Formula	Space group	Case	Method	Remark	Result
aluminum nitride (AlN)	-	Ni_{Al} defect, charge -2, spin 1/2, about Cs symmetry, nucleus: Al with 4 N at 1.88 to 1.89 Å, 5.06 Å from the atom with the most spin	hybrid DFT (HSE06)	the isotropic part lacks core polarization	²⁷Al principal hyperfine constant A_ii (smallest in magnitude) 3.06 MHz; intermediate-magnitude principal value of the ²⁷Al hyperfine tensor 3.06 MHz; largest-magnitude principal component of A(²⁷Al) 4.34 MHz
N diffusion in Ru (bulk)	-	-	DFT (r2SCAN)	this method missed its lab check	activation energy for diffusion (including any defect formation energy) 1.01 eV
Ru2Al3 intermetallic	I4/mmm	self-supporting film (orientation (101), thickness 0.36 nm), 6 atomic planes thick, aluminum outermost on each side, initially 0.58 Å from the aluminum plane beneath	DFT (r2SCAN)	partly reconstructed from the ideal cut	DOS at E_F 0.345 states/(eV atom)
cubic yttrium oxide	-	Fe_{Y} defect, most stable configuration of each charge state	DFT (r2SCAN)	the supercell may bias an open shell's anisotropy; not checked against measurements	algebraically smallest eigenvalue of P_ij, the elastic dipole tensor, in the +1 charge state with E_F at the valence-band edge (positive if the crystal expands) -18.6 eV; middle principal elastic dipole moment at charge +1, Fermi level at VBM (sign convention: positive expands the crystal) -12.0 eV; most positive principal value of the elastic dipole tensor for charge state +1, Fermi level pinned at the VBM (positive for an expansive defect) -10.1 eV
HfZrO4	Pc	Ag on Hf's site, polar orthorhombic phase, Hf and Zr in alternate (001) planes, charge -1, atom: O with 2 Zr at 2.06 to 2.17 Å, 1 Hf at 2.09 Å and 1 Ag at 2.58 Å, 2.6 Å from the defect	DFT (r2SCAN)	-	ground-state Bader charge of O -1.31 e; shift in the QTAIM atomic charge of O from its value in the defect-free crystal 0.03 e
fluorinated wurtzite ZnO (10-10) surface with an F coverage of 11.9 nm⁻²	-	ligand transfer F* + SiHCl3 → Cl* + SiHFCl2, which hands Cl to a top Zn atom (originally bonded to 4 F and 1 O), 1.34 nm² supercell	RPBE//r2SCAN+rVV10	r2SCAN+rVV10 missed its lab check on barriers; a higher saddle may lie on the way; the by-product is still bonded; the saddle covers only a later part of the step; the saddle covers only part of the step; the surface is metastable, as it has a lower form	reverse activation energy from the adsorbed products 0.02 eV
anatase titanium dioxide	I41/amd	F_{O}–Al_{Ti} center, charge +1, spin 1/2, about C1 symmetry, nucleus: O with 1 Al at 1.84 Å and 2 Ti at 1.90 to 1.98 Å, 2.65 Å from the atom with the most spin	hybrid DFT (HSE06)	a lower, rearranged state exists	a_iso(¹⁷O) -9.08 MHz; axial component of the ¹⁷O hyperfine tensor, (A∥ − A_iso)/2 -6.56 MHz; ¹⁷O quadrupolar coupling constant C_Q -1.18 MHz; EFG asymmetry parameter η 0.41; Voronoi spin population of the atom 0.036 electrons; s-projected spin magnetization within the atom's PAW sphere 0.001 electrons
silicon (Si)	-	Sb_{Si}–Pt_{Si} center, charge 0, spin 1/2, about Cs symmetry, nucleus: Si with 3 Si at 2.33 to 2.35 Å and 1 Sb at 2.53 Å, 4.07 Å from the atom with the most spin	hybrid DFT (HSE06)	the isotropic part lacks core polarization	smallest-magnitude principal value of the ²⁹Si hyperfine tensor -10.7 MHz; intermediate-magnitude principal value of the ²⁹Si hyperfine tensor -11.1 MHz; largest-magnitude principal component of A(²⁹Si) -23.2 MHz
F on Sb's site in free-standing monolayer antimonene (buckled honeycomb)	-	-	hybrid DFT (HSE06)	the same atoms are lower as another defect; such sites, shapes and spins missed their lab check	M_tot (spin only, q = +1) 1 μB; nearest-neighbor distance of the F atom (to Sb) in the +1 charge state 1.97 angstrom; Bader charge of F for the defect in charge state +1 -0.78 e; M_tot (spin only, q = 0) 0.0 μB; nearest-neighbor distance of the F atom (to Sb) in the 0 charge state 1.95 angstrom; Bader charge of F for the defect in charge state 0 -0.77 e
amorphous In-Ga-O with In:Ga = 1:5	-	Ga atom (bonded to 4 O and 1 H; to 4 O without the defect; 1.82 Å from the defect) at an O vacancy with two H 3.9 and 4.1 Å away (charge 0; as two H on metals; the missing O was bonded to 3 Ga; the metals nearest to the vacant site are Ga at 2.1 Å, Ga at 2.1 Å, Ga at 2.8 Å, Ga at 2.9 Å and Ga at 2.9 Å)	DFT (r2SCAN)	such values missed their lab check; a learned potential made the glass; includes a lasting rearrangement of the glass	⁷¹Ga C_Q -20.9 MHz; EFG asymmetry parameter η 0.56
bare Mo(110) surface	-	C atom (bonded to O and Cr, and to 3 Mo of the surface; one of 3 alike) of intact adsorbed Cr(CO)6, adsorbed at an areal density of 0.89/nm²	r2SCAN+rVV10	-	C-O bond distance 1.35 angstrom; C-Cr bond distance 2.03 angstrom; minimum C–Mo bond distance to the substrate 2.13 angstrom; d_max(C–Mo) to the surface 2.30 angstrom; height z (z = 0 at the top heavy atom of the adsorbate-free surface) 1.4 angstrom
cobalt monosilicide (CoSi)	P213	anti-site disordering, LRO parameter η = 0.75 (η = 1 perfectly ordered, η = 0 random), spins initialized parallel	r2SCAN on PBEsol geometries	this functional tends to overestimate metals' moments	average local moment magnitude 0.18 μB; max. abs. site magnetic moment 1.77 μB
pristine monoclinic ZrO2(-111)	-	surface O atom (bonded to H and 2 Zr; 0.1 Å above the adsorbate-free surface's top heavy atom) beside reacted H2Se (split into HSe (on Zr) and H (on O)), adsorbed at an areal density of 0.75/nm²	r2SCAN ΔSCF on r2SCAN+rVV10 geometries	its lab check passed, but had no case like this; other products may be lower	O 1s binding energy (referenced to the vacuum level of the adsorbate-free surface, calibrated to one measured line) 536.69 eV; E_B(O 1s) − E_B(substrate O 1s) 1.55 eV; O 1s BE shift from the substrate line (initial-state part only) 0.39 eV; ΔBE_final(O 1s) vs. substrate peak 1.16 eV
α-alumina	R-3c	Zn_{Al}–Hf_{Al} center, charge +1, spin 1/2, about C1 symmetry, nucleus: Al with 6 O at 1.83 to 1.99 Å, 1.95 Å from the atom with the most spin	hybrid DFT (HSE06)	HSE06, which gave the structure, may spread the hole too far	²⁷Al nuclear quadrupole coupling constant (NQCC) 3.04 MHz; EFG asymmetry parameter η 0.57; Voronoi spin population of the atom -0.004 electrons; s-projected spin magnetization within the atom's PAW sphere -0.002 electrons; net p-electron spin within the atom's projector augmented-wave sphere -0.002 electrons
atomic Ru adsorbed on Ru/Si-terminated CsCl-type RuSi(110) precovered with 14.4 Ru per nm²	-	supercell area of 0.97 nm²	r2SCAN+rVV10//rev-vdW-DF2	the same calculation in rev-vdW-DF2 missed its lab check on clean surfaces; the surface itself rearranges; the program warned about an electronic state	E_form relative to bulk Ru -0.19 eV; weakening of adsorption relative to the clean surface (positive if weaker) -1.84 eV
amorphous Ga-Zn-O with Ga:Zn = 5:1	-	Zn atom (with a share of the trapped electrons; neighbours O at 1.95, 2.05 and 2.06 Å; nearest metal Ga at 2.46 Å; 4.11 Å from the defect) at interstitial H (charge -1; as a hydroxyl; nearest metals Ga at 2.4 Å, Ga at 2.5 Å, Zn at 2.8 Å, Ga at 2.9 Å and Ga at 3.0 Å)	LAK ΔSCF on r2SCAN geometries	not checked against measurements; a learned potential made the glass; metals trap two of the electrons; includes a lasting rearrangement of the glass; without the cell's charged background, about 0.2 eV higher per unit of positive charge	XPS chemical shift ΔE_b of the Zn 2p level relative to its mean in the defect-free film -0.25 eV